{"formula": "monoclinic CeRb2Sb2O6", "sg": "C2/m", "case": "121Sb Mössbauer effect", "xc": "r2SCAN+rVV10", "δIS (Sb, rel. to InSb) [mm/s]": -0.34, "quadrupolar coupling constant at the Sb nucleus [mm/s]": 14.22, "Vzz at the Sb nucleus [×10²¹ V/m²]": -32.4, "EFG asymmetry (Sb)": 0.01}
{"formula": "tetragonal Ca8SbAs5", "sg": "I-4", "case": "121Sb Mössbauer effect", "xc": "r2SCAN+rVV10", "δIS (Sb, rel. to InSb) [mm/s]": 0.75, "quadrupolar coupling constant at the Sb nucleus [mm/s]": -2.53, "Vzz at the Sb nucleus [×10²¹ V/m²]": 5.76, "EFG asymmetry (Sb)": 0.00}